First-principles data

formula & case & method & remark & result \\
\hline
amorphous 10:1:1 indium-gallium-zinc oxide & O atom (bonded to 4 In; 3.07 Å from the defect) at interstitial H (charge -1; as H on metal; nearest metals In at 1.8 Å, In at 2.1 Å, In at 2.9 Å, In at 2.9 Å and In at 3.2 Å) & LAK on r2SCAN geometries & such values missed their lab check; a learned potential made the glass; usually not the lowest form at this charge & ¹⁷O NMR quadrupolar coupling parameter C_Q -1.69 MHz \\
amorphous InGaZnO4 (cooled at 270 K/ps) & O atom (bonded to 1 In and 2 Ga at 1.80 to 2.05 Å), defect-free, quenched sample 4 & LAK on r2SCAN geometries & such values missed their lab check; a learned potential made the glass & ¹⁷O NMR quadrupolar coupling parameter C_Q 4.06 MHz \\
amorphous Ga-Zn oxide (Ga:Zn = 5:1) & O atom (bonded to 3 Ga at 1.85 to 1.97 Å) (the higher in coupling of 2 such), defect-free, quenched sample 2 & LAK on r2SCAN geometries & such values missed their lab check; a learned potential made the glass & ¹⁷O NMR quadrupolar coupling parameter C_Q 5.62 MHz \\
amorphous 1:3:6 indium-gallium-zinc oxide & O atom (bonded to 1 Ga and 2 Zn; to 1 Ga and 3 Zn without the defect; 2.84 Å from the defect) at an O vacancy (charge +2; the missing O was bonded to 2 Ga and 2 Zn; nearest metals Zn at 2.4 Å, Ga at 2.4 Å, Zn at 2.5 Å, Ga at 3.0 Å and Zn at 3.1 Å) & LAK on r2SCAN geometries & such values missed their lab check; a learned potential made the glass & ¹⁷O NMR quadrupolar coupling parameter C_Q 5.98 MHz \\
amorphous In-Ga-Zn oxide (In:Ga:Zn = 2:1:2) & O atom (bonded to 2 Ga and 2 Zn; 2.64 Å from the defect) at an O vacancy holding one H (charge +1; as H on metal; the missing O was bonded to 1 In and 2 Ga; nearest metals Ga at 2.1 Å, Ga at 2.4 Å, In at 2.7 Å, Zn at 3.2 Å and Zn at 3.2 Å) & r²SCAN & such values missed their lab check; a learned potential made the glass & ¹⁷O NMR quadrupolar coupling parameter C_Q 2.77 MHz; quadrupolar asymmetry parameter η$_Q$ 0.13 \\
amorphous 3:1:2 indium-gallium-zinc oxide & O atom (bonded to 3 In and 1 Zn at 2.02 to 2.27 Å), defect-free quenched configuration #5 & LAK on r2SCAN geometries & such values missed their lab check; a learned potential made the glass & ¹⁷O NMR quadrupolar coupling parameter C_Q -0.97 MHz \\
amorphous 4:2:3 indium-gallium-zinc oxide & O atom (bonded to 2 In and 2 Zn; 3.63 Å from the defect) at interstitial H (charge -1; as a hydroxyl; nearest metals Zn at 2.3 Å, Zn at 2.3 Å, Zn at 2.5 Å, In at 2.7 Å and In at 3.1 Å) & r²SCAN & such values missed their lab check; a learned potential made the glass; it may ionize in a larger cell; metals trap two of the electrons, and in HSE06 such forms are almost never as stable as charge +1 & ¹⁷O NMR quadrupolar coupling parameter C_Q -2.66 MHz; quadrupolar asymmetry parameter η$_Q$ 0.64 \\
amorphous 1:2:1 indium-gallium-zinc oxide & O atom (bonded to 2 In and 1 Ga; to 1 In, 1 Ga and 1 Zn without the defect; 2.55 Å from the defect) at interstitial H (charge -1; as H on metal; nearest metals Zn at 1.6 Å, Ga at 1.8 Å, In at 3.1 Å, Ga at 3.2 Å and Ga at 3.2 Å) & r²SCAN & such values missed their lab check; a learned potential made the glass; usually not the lowest form at this charge & ¹⁷O NMR quadrupolar coupling parameter C_Q 5.81 MHz; quadrupolar asymmetry parameter η$_Q$ 0.19 \\
amorphous 3:1:1 indium-gallium-zinc oxide & O atom (bonded to 2 In and 1 Zn; 2.55 Å from the defect) at interstitial H (charge -1; as H on metal; nearest metals Zn at 1.7 Å, In at 1.9 Å, Zn at 2.3 Å, In at 2.7 Å and In at 3.3 Å) & r²SCAN & such values missed their lab check; a learned potential made the glass; usually not the lowest form at this charge; includes a lasting rearrangement of the glass & ¹⁷O NMR quadrupolar coupling parameter C_Q -3.01 MHz; quadrupolar asymmetry parameter η$_Q$ 0.33 \\
amorphous 1:3:2 indium-gallium-zinc oxide & O atom (bonded to 1 In and 2 Ga; 2.09 Å from the defect) at an O vacancy (charge +2; the missing O was bonded to 2 In and 1 Zn; nearest metals In at 2.2 Å, In at 2.5 Å, Zn at 2.7 Å, Ga at 3.4 Å and Ga at 3.5 Å) & r²SCAN & such values missed their lab check; a learned potential made the glass; includes a lasting rearrangement of the glass & ¹⁷O NMR quadrupolar coupling parameter C_Q 4.84 MHz; quadrupolar asymmetry parameter η$_Q$ 0.49 \\
amorphous 2:1:1 indium-gallium-zinc oxide & O atom (bonded to 3 In and 1 Ga at 1.83 to 2.58 Å), defect-free quenched configuration #5 & r2SCAN with semicore states & such values missed their lab check; a learned potential made the glass & ¹⁷O NMR quadrupolar coupling parameter C_Q 3.72 MHz \\
indium gallium oxide (amorphous, 1 In per 1 Ga) & O atom (bonded to 2 In and 1 Ga; 3.43 Å from the defect) at interstitial H (charge +1; as a hydroxyl; nearest metals In at 2.7 Å, In at 2.7 Å, In at 2.9 Å, Ga at 2.9 Å and In at 3.0 Å) & LAK on r2SCAN geometries & such values missed their lab check; a learned potential made the glass & ¹⁷O NMR quadrupolar coupling parameter C_Q 4.46 MHz \\